Simulation summary

Compound	Symmetry	System	Theory	Remark	Result
RaCd2Bi2	P-3m1	-	DFT (PBEsol)	without LO-TO splitting	top zone-centre optical mode 113 1/cm
Hg3BeTe4	#215	-	SOGGA	-	E_f -0.14 eV/atom
AuAgCa2	#38	-	DFT-LDA	-	electronic DOS in a window of about ±0.2 eV centered on the Fermi energy 0.584 states/eV per atom; mean magnitude of the group velocity on the Fermi surface 5.090 10⁵ m/s
Zn3SSe2	I-4m2	+1.6% biaxial strain in the (001) plane	B3LYP	-	computed energy band gap 2.80 eV